r2SCAN+rVV10 run on isolated slab with 8 metal-atom layers built from bulk ferroelectric Pca21 ZrO2 in the (011) orientation, [001] polar axis, 1×2 in-plane cell, 1 F⁻ per 76 Å² cell added to the positive side, each paired with one F replacing O on the negative side (remark: not checked against measurements; includes the effect of the field from its faces' net charge; the bare film is only metastable; it may have no barrier to the lower form; only metastable) finished: reaction energy per pair of surface charges added to the bare film, consuming HF and releasing H2O (negative = favorable) = -4.562 eV